BaSr3Ni2H8 (space group Amm2) by PBEsol (remark: doubtful) => hole eff. mass (directional harmonic avg.) 0.621 m_0
orthorhombic CuScCaS$_3$ (space group Cmcm, orthorhombic), Sr incorporated on the Sc sublattice, 1 out of 6 by r2SCAN+rVV10 => calculated largest energy gap near the Fermi level 1.224 eV, calculated energy gap between occupied and unoccupied states 0.000 eV
A15 Mo3Ge (space group Pm-3n), As substituting for Mo, 1 in 24 by optB88-vdW => DOS near E$_F$ (about ±0.4 eV) 0.517 states/eV per atom
tetragonal FeYSi (space group P4/nmm, tetragonal), (1 0 0) face, slab thickness = 8.0 Å by PBEsol => surface energy 1.92 J/m^2